Q: What does vdW-DF-C09 give for PdNi$_{2}$Ge$_{4}$ (R$\bar{3}$m, rhombohedral) (biaxially strained by +4.5% in the (0001) plane)?
A: The density of states within about 0.2 eV of the Fermi level is 0.382 states/eV per atom.